DFT-PBEsol run on rock-salt InN (Fm-3m), (110) surface, 9.8 Å film finished: mean distance to the nearest neighbour = 2.246 Å, distance between the film's outermost nuclei = 8.143 Å, shortest distance between two atoms = 2.190 Å
DFT-PBEsol run on Ga2NP (No. 160), (11-20) facet, 7.0 Å thick film finished: mean distance to the nearest neighbour = 2.010 Å, distance between the film's outermost nuclei = 6.345 Å, shortest distance between two atoms = 1.876 Å
DFT-PBEsol run on CsInO2 (No. 194), (11-20) facet, 8.5 Å thick film finished: mean distance to the nearest neighbour = 2.311 Å, distance between the film's outermost nuclei = 8.437 Å, shortest distance between two atoms = 2.048 Å
DFT-PBEsol run on body-centered cubic molybdenum, (111) facet, 8.1 Å thick film finished: mean distance to the nearest neighbour = 2.561 Å, distance between the film's outermost nuclei = 6.704 Å, shortest distance between two atoms = 2.448 Å
DFT-PBE run on lanthanum (La), (0001) surface slab, ~9 Å thick, outermost La replaced by Sm finished: mean distance to the nearest neighbour = 3.758 Å, height between the outermost atoms = 6.128 Å, distance from a replaced site to the nearest atom of the rest of the film = 3.758 Å
DFT-PBEsol run on ordered GeS0.5Te0.5 (No. 160), (11-20) facet, 8.0 Å thick film finished: mean distance to the nearest neighbour = 2.533 Å, distance between the film's outermost nuclei = 6.347 Å, shortest distance between two atoms = 2.426 Å
DFT-PBE run on NbW2 (No. 69), (100) facet, 8.0 Å thick film finished: mean distance to the nearest neighbour = 2.611 Å, distance between the film's outermost nuclei = 6.384 Å, shortest distance between two atoms = 2.490 Å
DFT-PBE run on Mg2Sn2As3 (R3m), (11-20) surface, 6.1 Å film finished: mean distance to the nearest neighbour = 2.672 Å, distance between the film's outermost nuclei = 4.408 Å, shortest distance between two atoms = 2.555 Å
DFT-PBEsol run on ordered In0.4Ga0.6As (No. 160), (11-20) facet, 6.2 Å thick film finished: mean distance to the nearest neighbour = 2.480 Å, distance between the film's outermost nuclei = 4.836 Å, shortest distance between two atoms = 2.425 Å
DFT-PBEsol run on niobium phosphide (NbP) (No. 109), (110) facet, 3.5 Å thick film finished: mean distance to the nearest neighbour = 2.443 Å, distance between the film's outermost nuclei = 2.764 Å, shortest distance between two atoms = 2.423 Å
DFT-PBEsol run on ordered Hf0.5Zr0.5C (No. 166), (10-10) facet, 5.7 Å thick film finished: mean distance to the nearest neighbour = 2.132 Å, distance between the film's outermost nuclei = 4.361 Å, shortest distance between two atoms = 2.115 Å
DFT-PBEsol run on palladium diantimonide (PdSb2) (No. 205), (001) facet, 9.7 Å thick film (remark: doubtful: the cells may differ in a second way, such as a distortion that only some of them made, so their differences needn't come from the stated change) finished: mean distance to the nearest neighbour = 2.625 Å, distance between the film's outermost nuclei = 7.765 Å, shortest distance between two atoms = 2.608 Å